| formula | symmetry | case | method | remark | result |
|---|---|---|---|---|---|
| vacuum-separated Hf₀.₅Zr₀.₅O₂ (111) slab containing 6 cation planes and constructed from the non-centrosymmetric orthorhombic structure (space group Pca2_1) | - | P along c, Hf/Zr alternating planes, 1×2, +P face capped with 2 OH⁻ and −P face with 2 H⁺, 2×Y_Hf and 1×V_O per 91 Å² cell, dopants in the topmost cation layer at the H⁺-capped −P face | one-shot HSE06 on r²SCAN+rVV10 orbitals and geometries | not checked against measurements; includes a lasting rearrangement of the host; sensitive to the arrangement of H; the k-mesh can miss a band edge | surface ionization energy at the positive end of the polarization 7.35 eV; ionization energy (IE) at the face with negative polarization charge 6.19 eV; electron affinity of the positive polar surface 2.19 eV; Eea (negatively polarised face) 1.03 eV; calculated energy gap (counting any surface states) 5.16 eV |
| non-crystalline In–Ga–Zn oxide with [In]:[Ga]:[Zn] = 2:3:1 | - | O atom (bonded to 1 In, 1 Ga and 1 Zn; 3.76 Å from the defect) at interstitial H (charge -1; as a hydroxyl; nearest metals Ga at 2.5 Å, In at 2.6 Å, In at 2.7 Å, In at 3.0 Å and In at 3.2 Å) | LAK on r²SCAN geometries | such values missed their lab check; a learned potential made the glass; it may ionize in a larger cell; metals trap two of the electrons, and in HSE06 such forms are almost never as stable as charge +1 | electric quadrupole coupling constant C_Q of the O-17 nucleus 3.45 MHz |
| hexagonal Ru | P6₃/mmc, #194 | random substitution of ruthenium by iodine, defect-to-lattice-site ratio 3.1:100, frozen ions, orientationally averaged | r²SCAN + Kubo-Greenwood on PBEsol geometries | - | ρ_res 31.0 μΩ·cm; residual resistivity per unit defect concentration 9.9 μΩ cm per % of sites |
| monoclinic HfO₂ | P2₁/c, #14 | complex formed by a zirconium dopant on a hafnium site and a copper interstitial, charge +2, spin 1/2, about C1 symmetry, nucleus: O with 1 Cu at 1.90 Å and 3 Hf at 2.14 to 2.20 Å, 1.9 Å from the atom with the most spin, the higher in isotropic coupling's size of 2 such | DD-PBE0 on HSE06 geometries | - | ¹⁷O Fermi contact term -32.0 MHz; ¹⁷O anisotropic HFCC A_aniso (A∥ = A_iso + 2A_aniso) -17.0 MHz; ¹⁷O quadrupole coupling constant -3.36 MHz; net spin within the atom's Voronoi cell 0.093 electrons |